Calculated properties

magnesium cadmium telluride (MgCdTe<sub>2</sub>) (#122) by SevenNet-l3i5 (machine-learned potential) -> formation energy -0.68 eV atom⁻¹
RuCo<sub>2</sub>Ni intermetallic (#25) by DFT (PBE) -> formation energy 0.11 eV atom⁻¹
PbGeSb2TeSe4 (Cm) by DFT (PBEsol) (remark: doubtful: it includes the strain energy of another functional's geometry) -> formation energy -0.21 eV atom⁻¹
Rb<sub>5</sub>Ag<sub>3</sub> intermetallic (#156) by DFT (PBE) -> formation energy 0.09 eV atom⁻¹
Ga3LuO6 (R3) by DFT (PBEsol) (remark: doubtful: it includes the strain energy of another functional's geometry) -> formation energy -2.29 eV atom⁻¹
scandium lead carbide (Sc<sub>3</sub>PbC) (#221) by PET-OMat-S (machine-learned potential) -> formation energy -0.70 eV atom⁻¹
Ge2SbS2I3 (Cmcm) by rev-vdW-DF2 -> formation energy -0.46 eV atom⁻¹
zirconium titanium oxide (ZrTi<sub>3</sub>O<sub>8</sub>) (#3) by DFT-LDA (remark: doubtful: it includes the strain energy of another functional's geometry) -> formation energy -3.52 eV atom⁻¹
scandium yttrium aluminum oxide (ScY<sub>2</sub>AlO<sub>6</sub>) (#187) by DFT (PBE) -> formation energy -3.38 eV atom⁻¹
AlIn<sub>3</sub>As<sub>2</sub>P<sub>2</sub> (#38) by PBEsol+D3 (remark: doubtful: it includes the strain energy of another functional's geometry) -> formation energy -0.25 eV atom⁻¹
ZrGeO<sub>4</sub> (#14) by DFT (PBEsol) -> formation energy -2.52 eV atom⁻¹
InFePI (P4mm) by MACE-MPA-0 (machine-learned potential) (remark: doubtful: it includes the strain energy of another functional's geometry) -> formation energy 0.18 eV atom⁻¹
Ba2ZrTiO6 (Fm-3m) by DFT (PBEsol) -> formation energy -3.30 eV atom⁻¹
europium iron nickel phosphide (EuFe<sub>2</sub>Ni<sub>3</sub>P<sub>3</sub>) (#63) by PBE+U -> formation energy -0.70 eV atom⁻¹
Pb<sub>2</sub>Bi intermetallic (#194) by PET-OMAD-S (machine-learned potential) -> formation energy 0.01 eV atom⁻¹
CdI2-type SnSe<sub>2</sub> by optB88-vdW -> formation energy -0.29 eV atom⁻¹ [experiment: formation enthalpy = -124.7 kJ/mol (298 K)]
Sr<sub>2</sub>Ag<sub>5</sub>Zn<sub>5</sub> intermetallic (#183) by PET-OMat-S (machine-learned potential) -> formation energy -0.22 eV atom⁻¹
Ag<sub>2</sub>K<sub>2</sub>SiGeO<sub>6</sub> (#5) by MACE-MPA-0+D3(BJ) (machine-learned potential) -> formation energy -1.70 eV atom⁻¹
TiRu2IrO8 (Cmm2) by DFT-LDA -> formation energy -1.85 eV atom⁻¹
Ge<sub>9</sub>Si (#44) by PET-OMat-S (machine-learned potential) -> formation energy 0.01 eV atom⁻¹
Au3TaSe3S (R3m) by SevenNet-l3i5 (machine-learned potential) -> formation energy -0.39 eV atom⁻¹
Ni<sub>2</sub>RuCoZr<sub>2</sub>Si<sub>4</sub> (#21) by DFT (PBE) -> formation energy -0.80 eV atom⁻¹
RhAl<sub>3</sub> intermetallic (#221) by revTPSS -> formation energy -0.49 eV atom⁻¹
AsBr3Mg2Pb (P4/mmm, no. 123) by DFT-LDA -> formation energy -1.02 eV atom⁻¹